DFT-PBEsol gives Ti3ON (R3m) an ωln of 29.7 meV, a London penetration depth λL in the clean limit of 60 nm, a clean-limit coherence length of 46 nm, a relative width of the superconducting gap distribution on the Fermi surface of 59 % and a λep⟨(ħω)²⟩ of 864 meV².
DFT-PBEsol gives BiNb2S4 (R-3m) an ωln of 13.9 meV, a London penetration depth λL in the clean limit of 63 nm, a clean-limit coherence length of 235 nm, a relative width of the superconducting gap distribution on the Fermi surface of 188 % and a λep⟨(ħω)²⟩ of 296 meV².